Within DFT-r2SCAN, In3Ga3P2Sb3As [P1] is found to have a mean As–neighbor distance (4 nearest neighbors) of 2.565 Å. Within DFT-HSE06, a (11-20)-oriented surface of BaFeO6I [P312, #149] (t_film = 7.9 Å) (remark: not the ground state) is found to have an E_surf of 1.26 J/m².